| Compound | Symmetry | Case | Method | Electronic DOS in a window of about ±0.4 eV centered on the Fermi energy [states/eV per atom] |
|---|---|---|---|---|
| Hf5Ru3 | P4/mmm | Ir substituting for Ru (site 1 of 2), 1 in 12 | r²SCAN+SOC | 0.672 |